Calculated properties

## a free-standing (111) film of 5 cation layers cut from cubic P-43m ZrO2, with 2 × (O replaced by NH) on each face per 45 Å² cell
PBEsol on r²SCAN+rVV10 geometries results
remark: not checked against measurements; the film left that phase as it relaxed, and what it became depends on the search; sensitive to the arrangement of H
absolute difference in E_vac between the top and bottom surfaces: 0.00 eV

## substrate-free HfO2 film 8 cation layers thick, cut parallel to the (100) plane of the tetragonal P42/nmc crystal, indexed in a 3.6 × 3.6 × 5.2 Å basis, double-sided replacement of oxygen with NH, 3 per side per 37 Å² cell
r²SCAN+rVV10 results
remark: not checked against measurements; it may have no barrier to the lower form; sensitive to the arrangement of H; only metastable
absolute difference in E_vac between the top and bottom surfaces: 0.00 eV